Calculated properties

crystal & space group & system & theory & remark & result \\
\hline
O vacancy with added 2 F near the interface of SiO2 on the polar faces of 4H-SiC & - & in a-SiO2 2.6 Å from interface 1, the Si-face 4H-SiC(0001)/a-SiO2 interface & DFT-r2SCAN & one site in one model; shallow levels aren't counted & stable net charge throughout the forbidden gap of the 4H polytype of SiC 0.00 e \\
ligand substitution [Cu(C2H8N2)2(H2O)2]²⁺ + C2H8N2 ⇄ [Cu(C2H8N2)3]²⁺ + 2 H2O in aqueous medium & - & ligand, in any protonation state: ethylenediamine & ωB97M-V/C-PCM//B3LYP-D4 with no outer waters & the same calculation in ωB97M-V/SMD missed its lab check & log10 of the association constant at 25 °C 3.7 \\
amorphous 1:2:1 indium-gallium-zinc oxide & - & Ga atom (neighbours O at 1.80, 1.84 and 1.92 Å; H at 1.59 Å; nearest metal Ga at 2.79 Å; 1.59 Å from the defect) at an O vacancy holding one H (charge -1; as H on metal; the missing O was bonded to 1 In and 2 Ga; nearest metals Ga at 1.9 Å, In at 2.0 Å, Ga at 2.5 Å, Zn at 2.7 Å and In at 3.1 Å) & LAK ΔSCF on r2SCAN geometries & not checked against measurements; a learned potential made the glass; metals trap two of the electrons, and in HSE06 such forms are almost never as stable as charge +1; includes a lasting rearrangement of the glass; without the cell's charged background, about 0.2 eV higher per unit of positive charge & gallium 2p core-level binding energy minus its mean value in the film without defects 0.14 eV \\
hydrolysis of the Si–Ge bond in the SiGe cluster model Si(GeH3)(OH)2-GeH3 by H2O in aqueous solution & - & +3 explicit H2O, pure H2O, associative & ωB97M-V/C-PCM//B3LYP-D4 & this method missed its lab check & ΔG of TS1 for Si-O bond formation at 25 °C with respect to the separate reactants 58.4 kJ/mol; free-energy difference at 25 °C (first intermediate, an adduct, minus separated reactants) 54.6 kJ/mol; free energy of the second transition state (Si–Ge bond breaking and hydrogen transfer) with respect to the isolated reactants at 25 °C 77.4 kJ/mol \\
transfer of one chlorine atom from SiH3Cl* to the surface, leaving SiH3*, on Co/Si-terminated CoSi(100) with Si preadsorbed at an areal density of 13.7 nm⁻² & - & lateral cell area: 1.17 nm² & harmonic transition-state theory on rev-vdW-DF2 & this method missed its lab check on clean surfaces' barriers & log₁₀ of the forward rate constant kf (s⁻¹) at 200 °C 5.0; log₁₀ of the forward rate constant kf (s⁻¹) at 300 °C 6.1; log₁₀ of the forward rate constant kf (s⁻¹) at 400 °C 6.9; log10 of the reverse rate coefficient in s⁻¹ per surface site at 300 °C, for unit coverages of the reacting species -3.2; reactive sticking coefficient at 300 °C (log10) -6.0 \\
polar Pca2₁ HfO2 with cation-site Y and anion-site H fractions of 3.12% and 1.56% respectively & - & zero stress, one Hf31YO63H special quasirandom structure (SQS) & DFT-HSE06 & not checked against measurements & computed band-gap energy (counting any defect levels) 6.0 eV \\
quartz (silicon dioxide) & P3_221 & Na_i-C_O, charge 0, spin 1/2, about C1 symmetry, nucleus: Si with 3 O at 1.61 to 1.62 Å and 1 C at 1.82 Å, 1.82 Å from the atom with the most spin & DFT-HSE06 & the isotropic part lacks core polarization & ²⁹Si principal hyperfine coupling constant (smallest in magnitude) 42.6 MHz; intermediate-magnitude principal value of the ²⁹Si hyperfine tensor 45.7 MHz; ²⁹Si A-tensor eigenvalue of greatest magnitude 47.0 MHz \\
amorphous In-Zn oxide (In:Zn = 2:1) & - & O atom (of a hydroxyl; neighbours Zn at 1.96 Å (which has 4 O), In at 2.18 Å (6 O); H at 0.979 Å; 0.98 Å from the defect) at interstitial H (charge +1; as a hydroxyl; nearest metals Zn at 2.4 Å, Zn at 2.5 Å, In at 2.6 Å, Zn at 2.6 Å and Zn at 3.0 Å) & HSE06 on r2SCAN geometries & such values missed their lab check; a learned potential made the glass & C_Q (e²qQ/h) of ¹⁷O -5.68 MHz; EFG asymmetry parameter η 0.68 \\
H/Si(111) (H-capped everywhere but the reacting site) & - & band of the rock of BH3 bonded to Si (2 modes per cell) at the reacting site after the step B2H6(g) → BH3* + BH3(g) (at two neighbouring top atoms (bare Si and bare Si)), A_cell = 1.2 nm² & r2SCAN+rVV10 & the product may have lower forms & intensity-weighted mean harmonic frequency 585 1/cm; harmonic frequency with H replaced by D 451 1/cm \\
MoI4 adsorbed on H-precovered (14.8 nm⁻²) Si-terminated Mo3Si(110) & - & lateral cell area: 1.35 nm² & rev-vdW-DF2 & the layer rearranges into a higher form than its reference, and a lower one may exist; an adsorbed state may be short-lived & q_Bader(ads) -0.62 e; adsorbate-induced work function change -0.38 eV; upper end of the adsorbate's harmonic vibrational spectrum 215 1/cm \\
zirconium mononitride & Fm-3m & under uniaxial strain perpendicular to (110), in-plane lattice parameters fixed & DFT-r2SCAN & - & ΔV/V0 at 1.2% tensile strain 1.2 %; ΔV/V0 at 3% tensile strain 3.0 %; ΔV/V0 at 6% tensile strain 6.0 %; ΔV/V0 at 9% tensile strain 9.0 %; ΔV/V0 at 12% tensile strain 12.0 %; ΔV/V0 at 15% tensile strain 15.0 % \\
palladium monosilicide & Pnma & free-standing (001) nanofilm (thickness 1.23 nm), 16 atomic planes, both surfaces ending in Si 0.73 Å above the adjacent Pd plane as cut & RPBE on rescaled r2SCAN geometries & - & g(EF), electronic density of states per atom at the Fermi level 0.581 states/(eV atom) \\
In–As bond cleavage in In(OH)2(H2O)-AsH2 (InAs cluster model) by acetic acid in aqueous solution & - & 3 extra explicit H2O, [etchant] = 1 M, incoming ligand coordinates to the metal first & ωB97M-V/C-PCM//B3LYP-D4 & this method missed its lab check; the change with temperature is unreliable; the metal has fewer neighbors than in many solids, so may react far more easily than its film; the metal may hold too few waters; ωB97M-V's barriers on metals are below measured ones & log10 of the reaction rate per bond in 1/s from the Eyring equation at 80 °C with 1 M etchant -5.1 \\
C at the Σ5 (210)[001] symmetric tilt grain boundary in bcc W & - & substituting for W 1.1 Å from the boundary plane, one solute atom per 0.90 nm² & DFT-r2SCAN & this method missed its lab check; the solute relaxes over 1 Å off that site & energy change on moving the solute from an interstitial site in bulk W to the segregation site -2.73 eV \\
Ta in fcc Rh (at the Σ3 (111)[1-10] coherent twin STGB) & - & GB solute coverage = 1.33 atoms nm⁻² & DFT-r2SCAN & this method missed its lab check & minimum segregation energy over all sites, relative to the most stable bulk Rh site (negative if bound) -0.08 eV \\
amorphous 3:2:1 indium-gallium-zinc oxide & - & O atom (bonded to 3 In; 3.08 Å from the defect) at interstitial H (charge -1; as a hydroxyl; nearest metals Ga at 2.4 Å, In at 2.5 Å, In at 2.8 Å, In at 3.0 Å and In at 3.6 Å) & DFT-r2SCAN & such values missed their lab check; a learned potential made the glass; it may ionize in a larger cell; metals trap two of the electrons, and in HSE06 such forms are almost never as stable as charge +1 & C_Q (e²qQ/h) of ¹⁷O 4.55 MHz; EFG asymmetry parameter η 0.55 \\